{"compound": "RuPS", "space_group": "P2_1/c", "system": "(100) facet, 16.0 Å thick", "method": "HISS+SOC", "electron affinity (EA) [eV]": 4.66}
{"compound": "SrCaSi", "space_group": "F-43m", "system": "(110) facet, 10.4 Å thick", "method": "vdW-DF-C09", "electron affinity (EA) [eV]": 1.90}
{"compound": "Rb2CaZn2S4", "space_group": "C2/m", "system": "(010) facet, 7.9 Å thick", "method": "DFT-HSE06", "electron affinity (EA) [eV]": 2.42}
{"compound": "CsCl2", "space_group": "I4/mmm", "system": "(110) facet, 10.0 Å thick", "method": "EV93", "electron affinity (EA) [eV]": 2.74}
{"compound": "WMo2Se3Te3", "system": "neutral tellurium-on-selenium antisite (TeSe) (next to 3 Mo) in a sheet, 27 atoms/cell", "method": "mTASK", "remark": "doubtful", "electron affinity (EA) [eV]": 3.16}
{"compound": "KLiZnTe2", "space_group": "C2/m", "system": "(100) facet, 18.0 Å thick", "method": "HSE12", "electron affinity (EA) [eV]": 2.13}
{"compound": "BiSbTe3", "space_group": "Pmn2_1", "system": "two-dimensional crystal, 2 layers thick", "method": "TM", "electron affinity (EA) [eV]": 4.11}
{"compound": "SnTe5", "space_group": "P2/m", "system": "(100) facet, 5.5 Å thick", "method": "DFT-PBEsol", "electron affinity (EA) [eV]": 5.52}
{"compound": "cryolite-type Na3ScF6", "system": "(001) facet, 16.2 Å thick", "method": "DFT-HSE06", "electron affinity (EA) [eV]": 0.84}
{"compound": "MgCdHgS3", "system": "(010) film, about 8 Å thick ({100} on the underlying tetragonal axes), with Se for the outermost S", "method": "HISS", "electron affinity (EA) [eV]": 3.92}
{"compound": "HgZn2Te3", "space_group": "P3m1", "system": "(11-20) facet, 4.4 Å thick", "method": "DFT-r2SCAN", "electron affinity (EA) [eV]": 3.38}
{"compound": "La2YIn3Te6", "space_group": "C2/m", "system": "(010) facet, 6.7 Å thick", "method": "DFT (LDA)", "electron affinity (EA) [eV]": 3.83}
{"compound": "LiSbO3", "space_group": "R-3c", "system": "(11-20) facet, 10.4 Å thick", "method": "revTPSS", "electron affinity (EA) [eV]": 5.93}
{"compound": "ordered Sn0.5Ge0.5S0.5Se0.5", "space_group": "P2_1/m", "system": "two-dimensional crystal, 1L", "method": "rev-vdW-DF2", "electron affinity (EA) [eV]": 3.94}
{"compound": "Fr4OCl2", "system": "slab model of the (100) surface, with a thickness of about 14 Å, orientation given in the ordered crystal's own axes", "method": "optPBE-vdW", "electron affinity (EA) [eV]": 2.26}
{"compound": "AgInHfS3", "space_group": "Cmcm", "system": "(010) facet, 7.5 Å thick", "method": "DFT-r2SCAN", "electron affinity (EA) [eV]": 4.01}